DFT results

orthorhombic TaVN2 in Imm2 | rSCAN (remark: doubtful: it includes the strain energy of another functional's geometry) | formation energy per atom -1.37 eV per atom
monoclinic InAl3NAs3 in Cm | PBE | formation energy per atom -0.27 eV per atom
Ta3NbC3Si in Immm | r2SCAN | formation energy per atom -0.24 eV per atom
monoclinic TiTaWSi6 in P2 | SevenNet-l3i5 (machine-learned potential) | formation energy per atom -0.46 eV per atom
monoclinic Ge2BiSb3Te8 in Cm | revTPSS (remark: doubtful: it includes the strain energy of another functional's geometry) | formation energy per atom -0.06 eV per atom
Cs2AgLaCl6 in Fm-3m | revPBE (remark: doubtful: it includes the strain energy of another functional's geometry) | formation energy per atom -1.85 eV per atom
cubic Ge5C3 in P-43m | LDA | formation energy per atom 0.63 eV per atom
hexagonal ordered In0.5Ga0.5Te in P6_3mc | PBE+D3(BJ) | formation energy per atom -0.26 eV per atom